Computed values

Task: estimate the HSE06-D3(BJ) on r²SCAN+rVV10 geometries result for a single GaSe-type AlSe layer on a single HfSe2 layer in antiparallel orientation and AbC BaaB registry (stacking listed bottom to top, anions in uppercase, layers strained to a common in-plane lattice constant) (remark: not checked against measurements).
Answer: electrostatic potential jump from the vacuum below to the vacuum above -12.0 mV